Calculated properties

| compound | space group | case | theory | remark | result |
|---|---|---|---|---|---|
| LaLuAsBi | R3m | -1.5% biaxial strain in the (0001) plane | PET-OMAD-S (machine-learned potential) | - | volume 28.8 Å³/atom |
| InPSTe2 | Imm2 | at 2 GPa | DFT-HSE06 | - | computed band gap 0.00 eV |
| Cu3AgAl4O8 | R-3m | - | SevenNet-0 (machine-learned potential) | - | bulk modulus 163 GPa |
| InAlTeS2 | Cm | - | HSE12s | - | computed band gap 1.12 eV |
| Fe6PtPdNi2 | P4mm | - | PBEsol+DMFT | - | largest lasting moment of a d shell in the paramagnet 2.560 μB; largest instantaneous moment of a d shell 2.776 μB |
| RbCl3 | R-3m | on the lattice of KCl3 | vdW-DF-cx | - | elastic constant C11 12.99 GPa; elastic constant C12 19.95 GPa; elastic constant C13 20.26 GPa; elastic constant C33 26.67 GPa; elastic constant C44 -4.25 GPa |
| In6AlP2Sb5 | R3m | - | PET-MAD-S 1.6 (machine-learned potential) | - | bulk modulus 49 GPa |
| C18H12N2O2 | C2 | - | r2SCAN+D3(BJ) | - | volume 9.8 Å³/atom |
| Zr2SiC | P63/mmc | +0.5% biaxial strain in the (0001) plane | DFT-r2SCAN | - | strain normal to the (0001) plane -0.377 % |
| MgPb4SSe4 | I4/m | at 3 GPa | GLLB-SC | - | mean electron effective mass 0.23 m_e |
| CaLaFe4Si4 | P4/mmm | - | vdW-DF2 | - | computed band gap 0.00 eV |
| Y2C3N6 | C2/m | +2.4% biaxial strain in the (001) plane, other dimensions held | vdW-DF | - | computed smallest direct gap 2.683 eV |
| SnS2 | R-3m | - | rev-vdW-DF2 | - | elastic constant C33 28.51 GPa; elastic constant C44 8.35 GPa; Poisson's ratio (Hill average) 0.243 |
| Hf5CrN6 | C2/m | - | vdW-DF2 | not the ground state | density of states within about 0.4 eV of the Fermi level 0.377 states/eV per atom; spin polarisation near the Fermi level -2.09 %; largest spin moment on one atom 1.919 μB |
| CuAgIrBr6 | R3 | +2.4% biaxial strain in the (0001) plane, other dimensions held | rVV10 | - | density of states within about 0.2 eV of the Fermi level 0.913 states/eV per atom; energy relative to the unstrained cell 7.866 meV/atom; mean in-plane stress, positive in tension 1.922 GPa |
| MnFe2Pt2Ni5 | P4/mmm | - | DFT-PBEsol | - | volume 11.9 Å³/atom |